Computed values

Crystal	Symmetry	Theory	Remark	Result
Li2Si	R-3m	r2SCAN + SOC	The undoped crystal's own electrons and holes change the coefficient by 10 μV/K or more up to 10²¹ per cm³ at 300 K, up to 10²¹ at 600 K and up to 10²¹ at 900 K, and the second set's often at heavier doping and lower temperature too. Those values, of which some even have their sign reversed, hang on the overlap, and on giving electrons and holes the same relaxation time. r2SCAN can close a real gap. HSE06 gives these bands no gap	undoped conductivity over relaxation time (300 K) 350 ×10¹⁸ per Ω m s; undoped conductivity over relaxation time (600 K) 350 ×10¹⁸ per Ω m s; undoped conductivity over relaxation time (900 K) 350 ×10¹⁸ per Ω m s
indium(II) selenide	I4/mmm, #139	r2SCAN + SOC	The undoped crystal's own electrons and holes change the coefficient by 10 μV/K or more up to 10²⁰ per cm³ at 300 K, up to 10²⁰ at 600 K and up to 10²⁰ at 900 K, and the second set's often at heavier doping and lower temperature too. Those values, of which some even have their sign reversed, hang on the overlap, and on giving electrons and holes the same relaxation time. r2SCAN can close a real gap. HSE06 gives these bands a gap of 0.13 eV	undoped conductivity over relaxation time (a, 300 K) 6.5 ×10¹⁸ per Ω m s; undoped conductivity over relaxation time (a, 600 K) 10 ×10¹⁸ per Ω m s; undoped conductivity over relaxation time (a, 900 K) 16 ×10¹⁸ per Ω m s; undoped conductivity over relaxation time (c, 300 K) 13 ×10¹⁸ per Ω m s; undoped conductivity over relaxation time (c, 600 K) 22 ×10¹⁸ per Ω m s; undoped conductivity over relaxation time (c, 900 K) 33 ×10¹⁸ per Ω m s
NiWP<sub>2</sub>	P6<sub>3</sub>/mmc, #194	HSE06 + SOC	-	undoped conductivity over relaxation time (300 K) 220 ×10¹⁸ per Ω m s; undoped conductivity over relaxation time (600 K) 220 ×10¹⁸ per Ω m s; undoped conductivity over relaxation time (900 K) 220 ×10¹⁸ per Ω m s
Pt<sub>4</sub>SrAs<sub>6</sub>	C2/c, #15	HSE06 + SOC	-	undoped conductivity over relaxation time (third, 300 K) 0.00012 ×10¹⁸ per Ω m s; undoped conductivity over relaxation time (third, 600 K) 0.045 ×10¹⁸ per Ω m s; undoped conductivity over relaxation time (third, 900 K) 0.42 ×10¹⁸ per Ω m s
GaIrLi<sub>2</sub>	F-43m, #216	r2SCAN + SOC	The undoped crystal's own electrons and holes change the coefficient by 10 μV/K or more up to 10²¹ per cm³ at 300 K, up to 10²¹ at 600 K and up to 10²¹ at 900 K, and the second set's often at heavier doping and lower temperature too. Those values, of which some even have their sign reversed, hang on the overlap, and on giving electrons and holes the same relaxation time. HSE06 gives these bands no gap	undoped conductivity over relaxation time (300 K) 810 ×10¹⁸ per Ω m s; undoped conductivity over relaxation time (600 K) 810 ×10¹⁸ per Ω m s; undoped conductivity over relaxation time (900 K) 800 ×10¹⁸ per Ω m s
PtSiSb	Pbca, #61	r2SCAN + SOC	The undoped crystal's own electrons and holes change the coefficient by 10 μV/K or more up to 10¹⁸ per cm³ at 300 K, up to 10¹⁹ at 600 K and up to 10²⁰ at 900 K, and the second set's often at heavier doping and lower temperature too. Those values hang on the gap, and on giving electrons and holes the same relaxation time. HSE06 gives these bands a gap of 0.40 eV	undoped conductivity over relaxation time (c, 300 K) 0.036 ×10¹⁸ per Ω m s; undoped conductivity over relaxation time (c, 600 K) 0.76 ×10¹⁸ per Ω m s; undoped conductivity over relaxation time (c, 900 K) 2.8 ×10¹⁸ per Ω m s
SnPb<sub>3</sub>Te<sub>4</sub>	P4/mmm, #123	r2SCAN + SOC	The undoped crystal's own electrons and holes change the coefficient by 10 μV/K or more up to 10¹⁹ per cm³ at 300 K, up to 10¹⁹ at 600 K and up to 10²⁰ at 900 K, and the second set's often at heavier doping and lower temperature too. Those values, of which some even have their sign reversed, hang on the gap, and on giving electrons and holes the same relaxation time. r2SCAN usually makes a gap too narrow. HSE06 gives these bands a gap of 0.06 eV	undoped conductivity over relaxation time (a, 300 K) 1.2 ×10¹⁸ per Ω m s; undoped conductivity over relaxation time (a, 600 K) 3.5 ×10¹⁸ per Ω m s; undoped conductivity over relaxation time (a, 900 K) 7.5 ×10¹⁸ per Ω m s; undoped conductivity over relaxation time (c, 300 K) 1.4 ×10¹⁸ per Ω m s; undoped conductivity over relaxation time (c, 600 K) 3.8 ×10¹⁸ per Ω m s; undoped conductivity over relaxation time (c, 900 K) 7.5 ×10¹⁸ per Ω m s
AuCoSe<sub>2</sub>	R-3m, #166	HSE06 + SOC	-	undoped conductivity over relaxation time (a, 300 K) 0.0024 ×10¹⁸ per Ω m s; undoped conductivity over relaxation time (a, 600 K) 0.21 ×10¹⁸ per Ω m s; undoped conductivity over relaxation time (a, 900 K) 1.2 ×10¹⁸ per Ω m s; undoped conductivity over relaxation time (c, 300 K) 0.0023 ×10¹⁸ per Ω m s; undoped conductivity over relaxation time (c, 600 K) 0.20 ×10¹⁸ per Ω m s; undoped conductivity over relaxation time (c, 900 K) 1.1 ×10¹⁸ per Ω m s
stannite SnHgCu<sub>2</sub>Se<sub>4</sub>	I-42m, #121	r2SCAN + SOC	The undoped crystal's own electrons and holes change the coefficient by 10 μV/K or more up to 10¹⁹ per cm³ at 300 K, up to 10²⁰ at 600 K and up to 10²⁰ at 900 K, and the second set's often at heavier doping and lower temperature too. Those values, of which some even have their sign reversed, hang on the gap, and on giving electrons and holes the same relaxation time. r2SCAN can close a real gap	undoped conductivity over relaxation time (300 K) 0.85 ×10¹⁸ per Ω m s; undoped conductivity over relaxation time (600 K) 2.7 ×10¹⁸ per Ω m s; undoped conductivity over relaxation time (900 K) 5.9 ×10¹⁸ per Ω m s
CsSb<sub>2</sub>S<sub>4</sub>	P-1, #2	r2SCAN + SOC	-	undoped conductivity over relaxation time (best conducting, 900 K) 0.0019 ×10¹⁸ per Ω m s; undoped conductivity over relaxation time (second, 900 K) 0.00060 ×10¹⁸ per Ω m s; undoped conductivity over relaxation time (third, 900 K) 0.00032 ×10¹⁸ per Ω m s
La<sub>4</sub>N<sub>2</sub>Se<sub>2</sub>S	C2/m, #12	r2SCAN + SOC	The undoped crystal's own electrons and holes change the coefficient by 10 μV/K or more up to 10¹⁸ per cm³ at 900 K, and the second set's often at heavier doping and lower temperature too. Those values hang on the gap, and on giving electrons and holes the same relaxation time. r2SCAN usually makes a gap too narrow. HSE06 gives these bands a gap of 1.62 eV	undoped conductivity over relaxation time (600 K) 7.9e-05 ×10¹⁸ per Ω m s; undoped conductivity over relaxation time (900 K) 0.0058 ×10¹⁸ per Ω m s
Ti<sub>2</sub>ZrN<sub>4</sub>	Cmcm, #63	r2SCAN + SOC	The undoped crystal's own electrons and holes change the coefficient by 10 μV/K or more up to 10²¹ per cm³ at 300 K, up to 10²¹ at 600 K and up to 10²¹ at 900 K, and the second set's often at heavier doping and lower temperature too. Those values hang on the overlap, and on giving electrons and holes the same relaxation time. r2SCAN can close a real gap. HSE06 gives these bands no gap	undoped conductivity over relaxation time (c, 300 K) 47 ×10¹⁸ per Ω m s; undoped conductivity over relaxation time (c, 600 K) 46 ×10¹⁸ per Ω m s; undoped conductivity over relaxation time (c, 900 K) 46 ×10¹⁸ per Ω m s
bismuth oxysulphide	Pnnm, #58	HSE06 + SOC	-	undoped conductivity over relaxation time (a, 900 K) 0.0053 ×10¹⁸ per Ω m s; undoped conductivity over relaxation time (b, 900 K) 0.0019 ×10¹⁸ per Ω m s; undoped conductivity over relaxation time (c, 900 K) 0.0055 ×10¹⁸ per Ω m s
B2 IrSc	Pm-3m, #221	r2SCAN + SOC	The undoped crystal's own electrons and holes change the coefficient by 10 μV/K or more up to 10²⁰ per cm³ at 300 K, up to 10²¹ at 600 K and up to 10²¹ at 900 K, and the second set's often at heavier doping and lower temperature too. Those values, of which some even have their sign reversed, hang on the overlap, and on giving electrons and holes the same relaxation time. HSE06 gives these bands no gap	undoped conductivity over relaxation time (300 K) 170 ×10¹⁸ per Ω m s; undoped conductivity over relaxation time (600 K) 180 ×10¹⁸ per Ω m s; undoped conductivity over relaxation time (900 K) 210 ×10¹⁸ per Ω m s
In2SnTe	I-42d	r2SCAN + SOC	The undoped crystal's own electrons and holes change the coefficient by 10 μV/K or more up to 10¹⁹ per cm³ at 300 K, up to 10¹⁹ at 600 K and up to 10²⁰ at 900 K, and the second set's often at heavier doping and lower temperature too. Those values, of which some even have their sign reversed, hang on the gap, and on giving electrons and holes the same relaxation time. r2SCAN usually makes a gap too narrow. HSE06 gives these bands a gap of 0.19 eV	undoped conductivity over relaxation time (a, 300 K) 0.37 ×10¹⁸ per Ω m s; undoped conductivity over relaxation time (a, 600 K) 0.96 ×10¹⁸ per Ω m s; undoped conductivity over relaxation time (a, 900 K) 1.9 ×10¹⁸ per Ω m s; undoped conductivity over relaxation time (c, 300 K) 0.39 ×10¹⁸ per Ω m s; undoped conductivity over relaxation time (c, 600 K) 1.0 ×10¹⁸ per Ω m s; undoped conductivity over relaxation time (c, 900 K) 2.0 ×10¹⁸ per Ω m s
Al<sub>2</sub>Sr<sub>3</sub>As<sub>4</sub>	C2/c, #15	HSE06 + SOC	-	undoped conductivity over relaxation time (best conducting, 900 K) 0.00019 ×10¹⁸ per Ω m s; undoped conductivity over relaxation time (second, 900 K) 9.2e-05 ×10¹⁸ per Ω m s; undoped conductivity over relaxation time (third, 900 K) 5.7e-05 ×10¹⁸ per Ω m s
ruarsite (RuAsS)	P2<sub>1</sub>/c, #14	HSE06 + SOC	-	undoped conductivity over relaxation time (900 K) 0.0012 ×10¹⁸ per Ω m s
SnGa<sub>4</sub>Sb<sub>2</sub>Se	I-42m, #121	r2SCAN + SOC	The undoped crystal's own electrons and holes change the coefficient by 10 μV/K or more up to 10¹⁹ per cm³ at 600 K and up to 10¹⁹ at 900 K, and the second set's often at heavier doping and lower temperature too. Those values, of which some even have their sign reversed, hang on the gap, and on giving electrons and holes the same relaxation time. r2SCAN usually makes a gap too narrow. HSE06 gives these bands a gap of 0.59 eV	undoped conductivity over relaxation time (a, 300 K) 0.0073 ×10¹⁸ per Ω m s; undoped conductivity over relaxation time (a, 600 K) 0.22 ×10¹⁸ per Ω m s; undoped conductivity over relaxation time (a, 900 K) 1.0 ×10¹⁸ per Ω m s; undoped conductivity over relaxation time (c, 300 K) 0.0090 ×10¹⁸ per Ω m s; undoped conductivity over relaxation time (c, 600 K) 0.25 ×10¹⁸ per Ω m s; undoped conductivity over relaxation time (c, 900 K) 1.1 ×10¹⁸ per Ω m s
TaScS<sub>4</sub>	P2/m, #10	HSE06 + SOC	-	undoped conductivity over relaxation time (600 K) 0.013 ×10¹⁸ per Ω m s; undoped conductivity over relaxation time (900 K) 0.24 ×10¹⁸ per Ω m s
AuAgP<sub>3</sub>	C2/m, #12	r2SCAN + SOC	The undoped crystal's own electrons and holes change the coefficient by 10 μV/K or more up to 10¹⁸ per cm³ at 300 K, up to 10¹⁹ at 600 K and up to 10²⁰ at 900 K, and the second set's often at heavier doping and lower temperature too. Those values, of which some even have their sign reversed, hang on the gap, and on giving electrons and holes the same relaxation time. r2SCAN usually makes a gap too narrow. HSE06 gives these bands a gap of 0.56 eV	undoped conductivity over relaxation time (best conducting, 300 K) 0.072 ×10¹⁸ per Ω m s; undoped conductivity over relaxation time (best conducting, 600 K) 1.1 ×10¹⁸ per Ω m s; undoped conductivity over relaxation time (best conducting, 900 K) 3.3 ×10¹⁸ per Ω m s; undoped conductivity over relaxation time (second, 300 K) 0.026 ×10¹⁸ per Ω m s; undoped conductivity over relaxation time (second, 600 K) 0.40 ×10¹⁸ per Ω m s; undoped conductivity over relaxation time (second, 900 K) 1.3 ×10¹⁸ per Ω m s
Sn<sub>2</sub>BeMgAs<sub>4</sub>	I-4, #82	HSE06 + SOC	-	undoped conductivity over relaxation time (600 K) 3.8e-05 ×10¹⁸ per Ω m s; undoped conductivity over relaxation time (900 K) 0.0038 ×10¹⁸ per Ω m s
Bi<sub>4</sub>Ni<sub>4</sub>ZrHf<sub>2</sub>	I-42m, #121	r2SCAN + SOC	The undoped crystal's own electrons and holes change the coefficient by 10 μV/K or more up to 10¹⁸ per cm³ at 600 K and up to 10²⁰ at 900 K, and the second set's often at heavier doping and lower temperature too. Those values, of which some even have their sign reversed, hang on the gap, and on giving electrons and holes the same relaxation time. HSE06 gives these bands a gap of 0.63 eV	undoped conductivity over relaxation time (300 K) 2.9e-05 ×10¹⁸ per Ω m s; undoped conductivity over relaxation time (600 K) 0.030 ×10¹⁸ per Ω m s; undoped conductivity over relaxation time (900 K) 0.40 ×10¹⁸ per Ω m s
lanthanum diphosphide	Cc, #9	HSE06 + SOC	-	undoped conductivity over relaxation time (600 K) 0.00018 ×10¹⁸ per Ω m s; undoped conductivity over relaxation time (900 K) 0.0096 ×10¹⁸ per Ω m s
As<sub>2</sub>P	C2/m, #12	r2SCAN + SOC	The undoped crystal's own electrons and holes change the coefficient by 10 μV/K or more up to 10¹⁸ per cm³ at 900 K, and the second set's often at heavier doping and lower temperature too. Those values hang on the gap, and on giving electrons and holes the same relaxation time. r2SCAN usually makes a gap too narrow. HSE06 gives these bands a gap of 1.47 eV	undoped conductivity over relaxation time (best conducting, 600 K) 0.00023 ×10¹⁸ per Ω m s; undoped conductivity over relaxation time (best conducting, 900 K) 0.018 ×10¹⁸ per Ω m s; undoped conductivity over relaxation time (second, 600 K) 0.00016 ×10¹⁸ per Ω m s; undoped conductivity over relaxation time (second, 900 K) 0.013 ×10¹⁸ per Ω m s; undoped conductivity over relaxation time (third, 600 K) 9.1e-05 ×10¹⁸ per Ω m s; undoped conductivity over relaxation time (third, 900 K) 0.0076 ×10¹⁸ per Ω m s